Computed values

compound, case, theory, remark, transition-state energy referenced to the vapor-phase reactant [eV]
the reaction CH3CH2OH* → CH3CHOH* + H* on Mo(110) precovered with 2.9 (CH3)3CN per nm², 1.75 nm² cell, rev-vdW-DF2, this method missed its lab check on clean surfaces' barriers; any barrier to entering the layer is left out, 0.11
reaction RhCp(CO)2* → RhCp(CO)* + CO* on Rh(211), -, optB88-vdW//rev-vdW-DF2, the same calculation in rev-vdW-DF2 missed its lab check; the path may not begin at the reactant's pose; it probably has a faster way to split, -4.48
"CO2* dissociation to CO* + O* over O-precovered (7.3 nm⁻²), Si-terminated tetragonal MoSi2(112)", 1.24 nm² cell, rev-vdW-DF2, "this method missed its lab check on clean surfaces' barriers; the layer has a lower arrangement that the search missed; the surface itself rearranges; counts from the reactant's rearranged layer; the top may be too high, as its layer is in a higher form than the reactant's; may include a further rebuilding of the surface; any barrier to entering the layer is left out; only an estimate, as no saddle converged", 0.16
"*CH3CH(CH3)OH → *CH3C(CH3)OH + *H on CO*-precovered Ir(111), 7.8 CO* nm⁻²", 1.03 nm² cell, RPBE//rev-vdW-DF2, "the barrier may be too high, as the path starts above the reactants' lowest state; the layer rearranges into a higher form than its reference, and a lower one may exist; the barrier may be too low, as DFT didn't follow the whole path; any barrier to entering the layer is left out", 1.79
the reaction HCOOH* → HCOO* + H* on Ru(10-15) precovered with 8.9 CO per nm², 1.35 nm² cell, RPBE//rev-vdW-DF2, the search may have missed a lower arrangement of the layer; any barrier to entering the layer is left out, 1.10
reaction AlH(CH3)2* → Al(CH3)2* + H* on Al/Ni-terminated NiAl(110) precovered with 3.7 (Cp) per nm², 1.64 nm² cell, optB88-vdW//rev-vdW-DF2, "the same calculation in rev-vdW-DF2 missed its lab check on clean surfaces' barriers; the layer rearranges into a higher form than its reference, and a lower one may exist; any barrier to entering the layer is left out", -1.02
the reaction SiCl4* → SiCl3* + Cl* on Si-terminated C54-TiSi2(111) precovered with 8.8 CH3 per nm², 1.36 nm² cell, RPBE//rev-vdW-DF2, "the surface itself rearranges; may include a further rebuilding of the surface; the barrier may be too low, as DFT didn't follow the whole path", 2.33